First-principles data

crystal, symmetry, method, remark, result
TlBr(110) (Pm3̄m)/LaNbO₄(010) (C2/c) heterostructure, -, r2SCAN+rVV10 with HSE06 band edges, -, E_v(TlBr) - E_v(LaNbO₄) 1.93 eV; E_c(TlBr) - E_c(LaNbO₄) -1.48 eV
P-6m2 MoP(10-10) on C2/c ZrMo2O8(001), -, r2SCAN+rVV10, this method failed a lab check: work of separation, interfacial work of separation 0.428 J/m²
amorphous Mg0.7Hf0.3O1.3 on GaN, -, r2SCAN, a learned potential made the glass, dielectric layer mass density 5.46 g cm⁻³; electronic contribution to the insulator's dielectric constant 3.30
SiSe₂(010) (Ibam)/CdS(100) (F4̄3m) heterostructure, -, r2SCAN+rVV10 with HSE06 band edges, -, E_v(SiSe₂) - E_v(CdS) -0.745 eV; E_c(SiSe₂) - E_c(CdS) -0.198 eV
Sb(0001)/ZrSiO₄(101) (zircon type) stack, -, r2SCAN+rVV10, -, separation between the metal and substrate slabs 2.83 angstrom
RbHoS₂(101̄4) (R3̄m)/BaTiO₃(210) (P4mm), -, r2SCAN+rVV10, -, interfacial work of separation 1.45 J/m²; shortest distance across the interface 2.25 angstrom; interface dipole -0.252 eV
"LuNbO₄(010) (C2/c)/BaS(100) (Fm3̄m) heterostructure, coincidence cell 2", -, r2SCAN+rVV10 with HSE06 band edges, -, E_v(LuNbO₄) - E_v(BaS) -2.81 eV; E_c(LuNbO₄) - E_c(BaS) -0.672 eV
Ta(111) (Im3̄m)/BaNiF₆(112̄0) (R3̄m), -, r2SCAN+rVV10, -, shortest distance across the interface 1.94 angstrom; interface dipole -3.09 eV
FeNi(101) (P4/mmm)/Mg(0001) (P6₃/mmc), -, r2SCAN+rVV10, -, interfacial work of separation 2.66 J/m²; shortest distance across the interface 2.51 angstrom; ΔΦ (FeNi relative to Mg) 1.20 eV
Ti₂AlN(0001) (P6₃/mmc)/TiSi₂(111) (Fddd), -, r2SCAN+rVV10, -, interfacial work of separation 4.01 J/m²; shortest distance across the interface 2.36 angstrom; ΔΦ (Ti₂AlN relative to TiSi₂) 0.298 eV
"AgBr(100) (Fm3̄m)/Ge(110) (Fd3̄m) heterostructure, coincidence cell 4", -, r2SCAN+rVV10 with HSE06 band edges, -, E_v(AgBr) - E_v(Ge) -1.15 eV; E_c(AgBr) - E_c(Ge) 0.119 eV
Ca₃Ti₂O₇(110) (Cmc2₁)/MgAl₂O₄(111) (Fd3̄m) heterostructure, -, r2SCAN+rVV10 with HSE06 band edges, -, E_v(Ca₃Ti₂O₇) - E_v(MgAl₂O₄) -1.61 eV; E_c(Ca₃Ti₂O₇) - E_c(MgAl₂O₄) -4.85 eV
Fd-3m LaPt2(110) on Pnma Ru2Si(001), -, r2SCAN+rVV10, -, interfacial work of separation 3.48 J/m²; shortest distance across the interface 2.41 angstrom; ΔΦ (LaPt₂ relative to Ru₂Si) -1.55 eV
P-3m1 Sm2O2S(0001) on C2/c BiVO4(11-1), -, r2SCAN+rVV10, -, interfacial work of separation 0.716 J/m²; shortest distance across the interface 2.17 angstrom; interface dipole -0.0253 eV
Y₀.₉Si₀.₁O₁.₅₅/GaN gate stack, -, r2SCAN with hybrid band edges, a learned potential made the glass, valence band offset (hole barrier) 1.28 eV
zirconium gallium carbide Zr₃GaC, Pm3̄m, r2SCAN, -, bulk modulus 143 GPa